First-principles data

Formula & Symmetry & Method & Energy above hull [meV/atom] & Cohesive energy [eV/atom] & Density [g/cm³] \\
\hline
K2Zn(SeO3)2 & R-3m & r²SCAN & 0.0 & 3.74 & 4.04 \\